Re (rhenium) in P6_3/mmc, glide on (10-11) with slip vector 1/3[-12-10] | RPBE on r2SCAN geometries (remark: not checked against measurements) | unstable stacking energy, atoms relaxed only perpendicular to the fault plane 1643 mJ/m²
two-atom system of uncharged Na and Lu in free space, lowest electronic state found, relative to the separate atoms | scalar-relativistic r2SCAN (remark: not checked against measurements) | pair interaction energy at an interatomic distance of 2 Å 2.614 eV | pair interaction energy at an interatomic distance of 2.2 Å 1.403 eV | pair interaction energy at an interatomic distance of 2.4 Å 0.728 eV | pair interaction energy at an interatomic distance of 2.6 Å 0.368 eV | pair interaction energy at an interatomic distance of 2.8 Å 0.022 eV | pair interaction energy at an interatomic distance of 3 Å -0.198 eV
reaction 2 RuH2(PF3)4(g) + Si3H8(g) → Ru2Si3(s) + 8 PF3(g) + 6 H2(g) | ωB97M-V with measured sublimation enthalpies and rev-vdW-DF2's formation energy of the solid (remark: this method missed its lab check) | heat of reaction at 298 K (ΔH) 0.03 eV
the gas-phase ion-pair formation e⁻ + AlMe(tBu) → AlMe⁺ + tBu⁻ + e⁻ | PBE0-D3(BJ)//ωB97X-D3(BJ) (remark: not checked against measurements) | thermodynamic threshold (T = 0 K) 9.24 eV
hydrogen interstitial (H_i) in a-In-Ga-Zn-O with In:Ga:Zn = 3:2:1, mean over 9 sites with 2 In around the site | hybrid DFT (HSE06) (remark: a learned potential made the glass; not checked against measurements; in r2SCAN it would probably ionise first at some sites) | minimum one-step diffusion barrier for H hopping between metal neighbors in the -1 charge state 0.60 eV
the gas-phase reaction MoO2Br2 + HOSiH2OSiH2OH → MoO(OSiH2OSiH2OH)(OH)Br2, second reactant: a molecular model of a pair of neighbouring silanols; surface modeled: silica | ωB97M-V//ωB97X-D3(BJ) (remark: another of the model's groups binds in the highest saddle, which may lie too low) | Eckart tunnelling factor κ at 100 °C for the highest TS 3.4 | Eckart tunnelling factor κ at 200 °C for the highest TS 2.1 | Eckart tunnelling factor κ at 300 °C for the highest TS 1.6 | Eckart tunnelling factor κ at 400 °C for the highest TS 1.4
wurtzite GaN with Ca on 4.17% of the cation sites and Ti on 4.17% of the cation sites, stress-free, one quasi-random Ga44Ca2Ti2N48 cell | r2SCAN+rVV10 | effective coordination number of N 3.9 | average bond length of N 1.950 Å
Si(100)-(2×1):H with one H per dimer atom, reaction Si-H* + MoO2Cl2 → Si-Cl* + MoHO2Cl, 1.18 nm² cell | optB88-vdW//r2SCAN+rVV10 (remark: r2SCAN+rVV10 missed its lab check on barriers; a lower, reacted state exists) | energy barrier with respect to the adsorbed state 0.99 eV
rutile TiO2, (101) film strained 25% of the way to the lattice of RhO2, space group P21/c | DFT-PBEsol (remark: not checked against measurements; its symmetry isn't settled) | strain energy E_strain relative to the zero-stress cell 1.1 meV per formula unit | average in-plane stress (tensile positive) -1.3 GPa | ε_in-plane imposed through the basal lattice constant (tensile strain positive) -0.68 % | in-plane misfit strain from the c lattice constant (tensile positive) 1.19 %
adsorbate-free monoclinic WO3(001) surface, ordered monolayer of the sulfonic acid C6H6O3S (R-SO3H → RSO3* + H*, R = phenyl, H* on a surface anion), 1.84 molecules per nm², 1 per cell | optB88-vdW on rev-vdW-DF2 geometries (remark: this kind of calculation missed its lab check; such changes were mostly too negative; protons moved, so the layer isn't quite the equation's product) | work function shift relative to the uncoated surface, from the vacuum potential step in the absence of band bending -1.45 eV
gas-phase ion-pair formation e⁻ + MoCpH(CO)2 → MoCpH(CO)⁻ + CO⁺ + e⁻ | PBE0-D3(BJ)//ωB97X-D3(BJ) (remark: not checked against measurements; a ground state's spin is unsure) | thermodynamic threshold (T = 0 K) 14.87 eV
α-quartz SiO2(0001) with 9.7 geminal silanols per nm², ordered monolayer of the silanetriol C10H7F17O3Si (O-H* + R-Si(OH)3 → O-Si(OH)2R* + H2O, R = 1H,1H,2H,2H-perfluorodecyl), 2.44 molecules per nm², 1 per cell | BEEF-vdW on rev-vdW-DF2 geometries (remark: not checked against measurements; the silanes aren't cross-linked) | ΔE_rxn per molecule (vs uncoated surface + gas, negative if favourable) -0.94 eV
Si at the Cu(111)/TiN(111) coincidence interface with N-terminated TiN, most stable interstitial site, one solute atom per 0.66 nm², matched at 4:3 surface cells, rotated by 30°, TiN strained by -2.4% and -2.4% | DFT (r2SCAN) (remark: not checked against measurements; an idealized interface, with no sites tried inside the TiN) | impurity segregation energy with respect to the substitutional position in bulk Cu (negative = attractive) 1.74 eV
Cl-elimination step SiCl2N(C(CH3)(NCH3))(CH3)(ad) → SiClN(C(CH3)(NCH3))(CH3)(ad) + Cl(ad) on the Ni/Si termination of NiSi(111) | rev-vdW-DF2 (remark: this method missed its lab check) | transition-state energy relative to the adsorbed reactant 0.52 eV
single Rh adatom at an A-type step on Rh(111) with 50% Bi in the edge row, at every other site | transition-state theory on r2SCAN+rVV10 with PBEsol's prefactor (remark: this method missed its lab check on barriers; the adatom is metastable, as it's lower once it enters or rearranges the surface; the slab's magnetism may be an artefact; the added element's arrangement is assumed; the prefactor is assumed, and may be tenfold off) | per-path rate constant for interlayer exchange down the step at 25 °C 33000 s⁻¹ | per-path rate constant for interlayer exchange down the step at 100 °C 1.2e+06 s⁻¹ | per-path rate constant for interlayer exchange down the step at 250 °C 7.1e+07 s⁻¹ | per-path rate constant for interlayer exchange down the step at 400 °C 6.8e+08 s⁻¹
reaction Al(N(CH3)2)2(CH3O)* → Al(N(CH3)2)(CH3O)* + N(CH3)2* on Al-terminated Al3Ta(110) | r2SCAN+rVV10//rev-vdW-DF2 (remark: the same calculation in rev-vdW-DF2 missed its lab check) | transition-state energy relative to the adsorbed reactant 1.01 eV | transition-state energy relative to the gas-phase reactant -2.66 eV